{"compound": "C10H23NO4", "space_group": "P-1", "method": "r2SCAN+rVV10 shifted to the HSE06 gap", "lowest photon energy with direct absorption coefficient α_dir ≥ 1 μm⁻¹ [eV]": 5.51, "calculated offset of the absorption onset above the band gap [eV]": 0.32, "lowest photon energy with direct absorption coefficient α_dir ≥ 10 μm⁻¹ [eV]": 5.96, "589 nm absorption coefficient due to k-conserving transitions [per μm]": 0.00, "photovoltaic efficiency limit of a 0.5 μm film from direct optical transitions [%]": 0.0}